formula, space group, measured, theory, rigidity modulus [GPa], E-modulus [GPa]
Li2MgGa4, "P63/mmc, no. 194", -, r2SCAN meta-GGA, 30, 76
Hf4TiSn3O16, "P2, no. 3", -, r2SCAN meta-GGA, 83, 218
quadruple perovskite PbHg3Ti4O12, "Im-3, no. 204", -, r²SCAN+rVV10, 86, 227
TaC, P63/mmc, "TaC (B1, Fm-3m): shear modulus 220 GPa (300 K); TaC (Fm-3m): Young's modulus 560 GPa", r²SCAN+rVV10, 232, 567
VReS4, "Pbcm, no. 57", -, r²SCAN+rVV10, 39, 96
ScHf2N3, "P63/mmc, no. 194", -, r2SCAN meta-GGA, 166, 408
KHf2SbS6, C2/m, -, r²SCAN+rVV10, 19, 46
K3LiSi4, "Pnma, no. 62", -, r2SCAN meta-GGA, 8, 21
Tm3S4, "Pmmm, no. 47", -, r²SCAN+rVV10, 46, 115
Ti7N8, Fm-3m, -, r2SCAN meta-GGA, 201, 482
MnPtO4, "P21212, no. 18", -, r²SCAN+U, 116, 298
Rb3Ag2GaS4, P21/c, -, r²SCAN+rVV10, 9, 23